{"compound": "amorphous indium gallium oxide with an atomic In:Ga ratio of 1:2", "system": "Ga atom (bonded to 4 O; 3.84 Å from the defect) at an O vacancy holding one H (charge -1; as H on metal; the missing O was bonded to 4 In; nearest metals In at 2.0 Å, In at 2.1 Å, In at 2.2 Å, In at 2.8 Å and Ga at 3.3 Å)", "method": "r2SCAN meta-GGA", "remark": "such values missed their lab check; a learned potential made the glass; metals trap two of the electrons, and in HSE06 such forms are almost never as stable as charge +1", "quadrupole coupling C_Q of ⁷¹Ga [MHz]": 18.1, "field-gradient asymmetry η": 0.60}
{"compound": "a-InGaZnO (In:Ga:Zn = 4:2:3)", "system": "O atom (bonded to 3 In and 1 Zn; 3.45 Å from the defect) at an O vacancy (charge +2; the missing O was bonded to 3 In and 1 Ga; nearest metals In at 2.0 Å, In at 2.4 Å, In at 2.7 Å, Ga at 2.9 Å and In at 3.2 Å)", "method": "r2SCAN meta-GGA", "remark": "such values missed their lab check; a learned potential made the glass", "quadrupole coupling C_Q of ¹⁷O [MHz]": -2.19, "field-gradient asymmetry η": 0.39}
{"compound": "CH3O adlayer on Si-terminated TaSi2(10-12)", "system": "lateral cell area: 1.53 nm²", "method": "rev-vdW-DF2", "work function (5.2 per nm²) [eV]": 3.34, "mean Bader charge per adsorbate (5.2 per nm²) [e]": -0.82, "work function (6.5 per nm²) [eV]": 3.16, "mean Bader charge per adsorbate (6.5 per nm²) [e]": -0.82}
{"compound": "InGaZnO4 in a low-density amorphous state at 4.75 g/cm³", "system": "O atom (bonded to 2 In and 1 Ga; to 2 In, 1 Ga and 1 Zn without the defect; 3.17 Å from the defect) at an O vacancy holding one H (charge +1; as H on metal; the missing O was bonded to 2 Ga and 1 Zn; nearest metals Zn at 2.0 Å, Ga at 2.5 Å, Ga at 3.3 Å, In at 3.6 Å and In at 3.7 Å)", "method": "LAK on r2SCAN geometries", "remark": "such values missed their lab check; a learned potential made the glass; includes a lasting rearrangement of the glass", "quadrupole coupling C_Q of ¹⁷O [MHz]": 3.92}
{"compound": "a-InGaZnO (In:Ga:Zn = 1:2:1)", "system": "In atom (bonded to 6 O; 3.59 Å from the defect) at an O vacancy holding one H (charge +1; as H on metal; the missing O was bonded to 1 Ga and 3 Zn; nearest metals Zn at 1.7 Å, Zn at 1.9 Å, Zn at 2.1 Å, Ga at 2.7 Å and In at 3.5 Å)", "method": "HSE06 on r2SCAN geometries", "remark": "such values missed their lab check, which had only other elements; a learned potential made the glass", "quadrupole coupling C_Q of ¹¹⁵In [MHz]": -233}
{"compound": "the reaction SiI2CH3* → CH3* + SiI2* on Si-terminated C49-TiSi2(021) (axes a < c < b)", "method": "rev-vdW-DF2", "remark": "not checked against measurements; an adsorbate has partly split", "reaction energy (each species adsorbed separately) [eV]": -0.39}
{"compound": "first intermediate in the aqueous cleavage of the Si-N bond of Si(NH2)3-NHSiH3 (a cluster model of silicon nitride) by acid hydrolysis with H3O⁺", "system": "3 further explicit waters, etchant at 1 mol/L, associative path; at this point: adduct", "method": "B3LYP-D4/C-PCM", "Si-N distance (bond to the leaving group) [Å]": 1.738, "Si-O distance (new bond) [Å]": 1.899, "angle between the new bond and the bond to the leaving group [degrees]": 90}
{"compound": "gaseous BCl(OPh)", "system": "name: chloro(phenoxo)boron", "method": "ωB97M-V//ωB97X-D3(BJ)", "remark": "not checked against measurements", "adiabatic ionization energy [eV]": 6.39}
{"compound": "Ge dangling bond backed by two Si and one Ge near the interface of SiO2 on relaxed Si0.25Ge0.75(001)", "system": "1.4 Å into the Si0.25Ge0.75 from interface 1, total charge 0, reaction: Ge• + H2 → Ge-H + H", "method": "LC-ωPBE + transition-state theory with a kT/h prefactor", "remark": "one path at one site in one model; the released atom ends up bonded, not free; the same calculation in HSE06 missed its lab check", "log10 of the zero-point-corrected forward rate per second (at 125 °C)": -1.5, "log10 of the zero-point-corrected forward rate per second (at 400 °C)": 4.6}
{"compound": "O-vacancy defect near the interface of an amorphous HfO2 film on amorphous SiO2", "system": "0.3 Å into the amorphous HfO2 from interface 1, total charge +2, reaction: H in the O vacancy + H on a nearby anion → the vacancy + H2", "method": "HISS", "remark": "one path at one site in one model; may include a change elsewhere in the stack; not checked against measurements", "forward barrier [eV]": 2.19, "reverse barrier [eV]": 1.72, "reaction energy (final less initial state) [eV]": 0.48}
{"compound": "InF3(01-12)", "system": "ligand transfer F* + AlCl(CH3)2 → Cl* + AlF(CH3)2, which hands Cl to a top In atom (originally bonded to 6 F), A = 1.17 nm² per surface cell", "method": "r2SCAN+rVV10", "remark": "not checked against measurements", "adsorption energy before reaction (negative if bound) [eV]": -2.15, "reaction energy (from the separated reactants to the separated products, in the surface's lowest form found) [eV]": -0.53}
{"compound": "ZrHfO4", "space_group": "Pc", "system": "C(O) defect, polar orthorhombic phase, Hf and Zr in alternate (001) planes, charge -1, spin 1/2, on the O site with 2 Hf and 2 Zr at a mean 2.19 Å, about C1 symmetry, nucleus: Zr with 6 O at 2.04 to 2.32 Å and 1 C at 2.19 Å, 2.19 Å from the atom with the most spin", "method": "r2SCAN on HSE06 geometries", "remark": "this charge is never the stable one", "quadrupole coupling eQVzz/h of ⁹¹Zr [MHz]": -18.9, "net spin on the atom (in its Voronoi cell) [electrons]": 0.070}
{"compound": "methylated amorphous SiO2 with 2.8 × 10¹⁴ Si-CH3/cm² and 1.4 × 10¹⁴ OH/cm² (SiOCH model)", "system": "reaction [C4H10O3P]* + Ru(tmm)(CO)3 → [C4H10O3P]Ru(tmm)(CO)2* + CO (Ru(tmm)(CO)3 = tricarbonyl(trimethylenemethane)ruthenium) at a full inhibitor layer of butylphosphonic acid (bound by BuPO3H2 + OH* → PC4H10O3* + H2O; 0.7 per nm²), slab cell with a surface area of 1.45 nm²", "method": "optB88-vdW//r2SCAN+rVV10", "remark": "not checked against measurements; an unconfirmed saddle; one patch of a glass that a learned potential made; the slab may have a lower form", "transition-state energy (relative to the separated reactants) [eV]": 1.10, "activation barrier (from the adsorbed state) [eV]": 1.88}
{"compound": "monoclinic ZrO2", "system": "vanadium at the Zr position", "method": "HSE06 hybrid DFT", "remark": "this method missed its lab check on levels", "zero phonon line (electron capture at charge 0) [eV]": 2.79, "relaxation energy (electron capture at charge 0) [eV]": 1.27, "mean phonon energy (electron capture at charge 0) [meV]": 79, "lower bound on the Huang Rhys factor (electron capture at charge 0)": 16.1, "classical barrier to nonradiative capture (electron capture at charge 0) [eV]": 0.45, "emission peak if radiative (electron capture at charge 0) [eV]": 1.52}
{"compound": "scandium replacing one host atom in the outermost plane of the iridium (111) surface", "method": "BEEF-vdW on rescaled rev-vdW-DF2 geometries", "remark": "the same calculation in rev-vdW-DF2 missed its lab check on pure metals", "substitution energy (Sc taken from solid Sc, Ir returned to solid Ir) [eV]": -2.66, "segregation energy (from the like site 4.4 Å deep, negative if this site is favored) [eV]": -0.59}
{"compound": "pair of neutral Ca and In atoms in vacuum", "system": "state: lowest found, energy reference: free atoms", "method": "scalar-relativistic Hartree-Fock", "remark": "not checked against measurements", "interaction energy (0.25 Å apart) [eV]": 10149.2, "interaction energy (0.3 Å apart) [eV]": 6713.4, "interaction energy (0.35 Å apart) [eV]": 4524.8, "interaction energy (0.4 Å apart) [eV]": 3179.2, "interaction energy (0.45 Å apart) [eV]": 2308.9, "interaction energy (0.5 Å apart) [eV]": 1723.6}